DFT results

At the RPBE on rescaled r²SCAN geometries level, a Br interstitial defect (Brᵢ) in titanium trialuminide (I4/mmm) (kick-out geometry (lowest energy), Br in the Al site with the ejected Al nearby, neighbours of Br: 6 Al, 3 Ti, host Al moved off lattice positions, Br source HBr, by-product H₂) (remark: not checked against measurements) shows a heat of solution without zero-point correction of 5.18 eV and a solution energy with zero-point vibrational energy (ZPVE) evaluated at the r2SCAN level of 5.18 eV.
At the rev-vdW-DF2 level, SiH₂I on tetragonal WSi₂(112), Si-terminated, precovered with N(CH₃)₂ (4.0 nm⁻²) (surface cell area 1.24 nm²) shows a net Bader charge of the adsorbate of -0.19 e, a work function change upon adsorption, ΔΦ of 0.49 eV and a highest harmonic wavenumber of the adsorbate of 2197 1/cm.
According to r²SCAN + T-matrix and Boltzmann transport, a F interstitial defect (Fᵢ) in alpha-gallia (R3̄c) (charge state -1, free-carrier scattering neglected, defect concentration 1 × 10²⁰ cm⁻³) (remark: this method missed its lab check on dopants that give free carriers; the defect's scattering is probably a little low) has a mean phonon-defect scattering rate τ⁻¹ at a frequency of 1.5 THz of 0.67 ns⁻¹, a mean phonon-defect scattering rate τ⁻¹ at a frequency of 2 THz of 2.1 ns⁻¹, a mean phonon-defect scattering rate τ⁻¹ at a frequency of 3 THz of 16 ns⁻¹, a mean phonon-defect scattering rate τ⁻¹ at a frequency of 4 THz of 68 ns⁻¹, a mean phonon-defect scattering rate τ⁻¹ at a frequency of 6 THz of 88 ns⁻¹ and a mean phonon-defect scattering rate τ⁻¹ at a frequency of 8 THz of 80 ns⁻¹.
At the LAK on r²SCAN geometries level, a Ga atom (bonded to 4 O at 1.82 to 1.86 Å) in non-crystalline Ga-Zn oxide of metal composition Ga:Zn = 5:1 (quenched, defect-free, sample ID 7) (remark: such values missed their lab check; a learned potential made the glass) shows a ⁷¹Ga NMR quadrupolar coupling parameter C_Q of -9.4 MHz.
At the PBEsol on r²SCAN geometries level, substitutional zirconium on an tungsten site in a-W₃₉Si₂₃N₃₈ (sample mean, one value per site) (remark: not checked against measurements; a learned potential made the glass; some hops don't start from their lowest state; sites were chosen for an easy hop of the host's atom) shows an impurity–vacancy binding energy with a neighboring V_W (positive values mean attraction) of -0.10 eV, a migration energy for exchange with a neighbouring W vacancy of 0.80 eV and a Q − Q_self for the vacancy hop, with W as the self-diffusing atom (barrier difference less binding) of -0.53 eV.
According to r²SCAN + Kubo-Greenwood on PBEsol geometries, randomly distributed substitutional Zn on Si sites in nickel monosilicide (Pnma) (c = 6.2/100 per lattice site, or 12% relative to Si sites only, static ions, directional average) (remark: a cell changed shape, which a film might not allow) has a residual electrical resistivity of 21.6 μΩ cm and a ratio of residual resistivity ρ0 to defect content of 3.5 μΩ cm per % of sites.
According to RPBE//rev-vdW-DF2, the SiH₂Cl₂* → SiH₂Cl* + Cl* step on Si-terminated CoSi₂(111) at an N,N'-diisopropylacetamidinate (iPr-amd) precoverage of 1.3 nm⁻² (1.49 nm² cell, iPr-amd: N,N'-diisopropylacetamidinate) (remark: the reactant is unbound in this method, so this means little) has a barrier height from the adsorbed reactant to the transition state of 1.94 eV.
According to r²SCAN on HSE06 geometries, Ni on the Ti site (NiTi) in rutile titania (charge +1, spin 1/2, about C1 symmetry, nucleus: O with 1 Ni at 1.88 Å and 2 Ti at 1.90 to 2.10 Å, 2.6 Å from the atom with the most spin) (remark: this charge is never the stable one; the ground state is unsure; in a test radical the isotropic part was over 25% off the all-electron value) has an isotropic part of the ¹⁷O hyperfine tensor of -4.85 MHz and an anisotropic part b of the ¹⁷O hyperfine interaction (A∥ = a_iso + 2b) of -5.41 MHz.
At the r²SCAN ΔSCF on HSE06 geometries level, a Si atom (bonded to 1 H at 1.51 Å, 1 O at 1.66 Å and 2 Si at 2.32 to 2.35 Å; bonded to the added H; 1.1 Å into the Si from the interface) at a regular Si-Si bond with added 2 H (charge +2; 0.6 Å into the Si from the interface) in a stack of Si₄O₅N₂ layer on the (001) surface of silicon (remark: atoms' shifts narrowly missed their lab check; one small model of the interface; the frozen core made Si's shifts 12% too large in test molecules) shows a Si 2p core-level shift relative to the mean binding energy inside defect-free Si of 2.02 eV.
At the r²SCAN molecular dynamics level, one impact of a neutral 50 eV Ar atom on β-Si₃N₄(0001) slab carrying 6.0 NH₂ and 6.0 NH per square nanometer (normal incidence, aimed 0.1 Å from the highest Si atom, on a line passing 0.52 Å from H 0.9 Å above the top and 0.98 Å from N at the top, slab at 0 K, depth measured below the host's highest atom, negative above it) (remark: one trajectory, not a mean) shows a slab KE at t = 196.1 fs of 12.28 eV and a slab KE at t = 277 fs of 10.99 eV.
According to hybrid DFT (HSE06), Cr on the Sn site (CrSn) in rutile stannic oxide (most stable configuration of each charge state) (remark: the spin is unsure; the supercell may bias an open shell's anisotropy; not checked against measurements) has a sensitivity of the defect formation energy to biaxial tensile strain in the (001) plane, charge state +1, electron chemical potential at the VBM of 132 meV/% and a rate of change of formation energy with axial tensile strain, stress applied along [100] only, charge +1, electron chemical potential at the valence band maximum of 27 meV/%.
At the optB86b-vdW level, a bilayer of GaSe-type GaInS2 (S-Ga-In-S from the bottom) on ZrS2 midway between AbC AbbA and AbC BccB stacking (stacking order: bottom → top, anions: uppercase, in-plane lattices: strained to match) (remark: not checked against measurements) shows an energy relative to AbC AbbA stacking of 23.54 meV per unit cell, a vdW gap d_vdW (atomic plane to atomic plane) of 3.126 Å and an electrostatic potential difference (vacuum above minus vacuum below) of -338.8 mV.
According to r²SCAN+rVV10, the etch step (*Si)(*SiF)2SiF + Cl2(g) → (*Si)(*SiF)SiClF + *SiClF (Cl2 breaking the Si-Si chain bond) on F/Si(110) at a coverage of one F on every top-layer Si atom (1.25 nm² surface cell) has a dipole moment change Δμz per cell (z pointing out of the surface, after minus before the step, any volatile product removed) of 0.03 e Å.
At the harmonic transition-state theory on r²SCAN+rVV10//rev-vdW-DF2 level, the reaction Ir(EtCp)(cod)* → Ir(EtCp)* + cod* on Ir(211) precovered with 7.7 O per nm² (1.82 nm² cell, cod: 1,5-cyclooctadiene) (remark: the same calculation in rev-vdW-DF2 missed its lab check on clean surfaces' barriers; may be too fast, as any rise to the separated fragments isn't counted) shows a log10 of the forward rate coefficient in s⁻¹ at 200 °C of 0.5, a log10 of the forward rate coefficient in s⁻¹ at 300 °C of 2.9 and a log10 of the forward rate coefficient in s⁻¹ at 400 °C of 4.6.
According to HSE06-D3(BJ)//r²SCAN+rVV10, the reaction TiCl4 → TiCl3* + Cl* (dissociative adsorption) on non-crystalline InGaZnO₄ with an adsorbate-free surface (1.16 nm² supercell) (remark: not checked against measurements; one patch of a glass that a learned potential made) has a ΔE_ads of the pre-reaction complex (negative when bound) of -3.29 eV, a product energy relative to the isolated reactants of -3.26 eV and a ΔE_rxn relative to the separated reactants, best site found of -3.42 eV.
At the HSE06-D3(BJ)//r²SCAN+rVV10 level, the reaction Zn-O-H* + LaCp3 → Zn-O-La(C5H5)2* + CpH (next cycle's ligand exchange; following O-H* + ZnMe2 → O-ZnMe* + CH4 and then O-ZnMe* + H2O → O-Zn(OH)* + CH4; the grafted Zn is bonded to one O and one OH of the surface) on α-cristobalite SiO₂(101) with a single-silanol surface concentration of 4.9 × 10¹⁴ cm⁻² (1.63 nm² supercell) (remark: not checked against measurements; other bonds change too) shows a reaction energy from separated reactants to separated products of -1.11 eV, a ΔE (separated reactants → adsorbed products, before desorption) of -1.82 eV and an energy of desorption of the volatile reaction product of 0.71 eV.